Calculated properties

At the B3LYP-D4/C-PCM with no outer waters level, [Ta(C$_3$H$_2$O$_4$)(C$_3$H$_3$O$_4$)(OH)$_2$(H$_2$O)] (solvent: water) (distorted octahedral, singlet, ligand bound by 3 carboxyl O, protonated at carboxyl O; ligand, in any protonation state: malonate) shows a shortest bond length from Ta to the ligand's carboxyl O of 1.999 Å, a longest bond length from Ta to the ligand's carboxyl O of 2.026 Å, a bond length from Ta to hydroxide of 1.885 Å and a bond length from Ta to water of 2.269 Å.